## Si2N2O (Cmc21), B on Si's site next to O on N's site, charge -1, spin 1/2, about C1 symmetry, nucleus: B with 1 O at 1.44 Å, 2 N at 1.54 Å and 1 Si at 2.27 Å, part of the defect and with the most spin
DD-PBE0 on HSE06 geometries results
remark: this charge is never the stable one
isotropic ¹¹B hyperfine coupling constant: 130 MHz
dipolar hyperfine coupling T of ¹¹B (A∥ = a$_{iso}$ + 2T): 33.7 MHz
boron-11 quadrupole coupling constant (QCC): -0.27 MHz
integrated spin magnetization in the atom's Voronoi volume: 0.505 electrons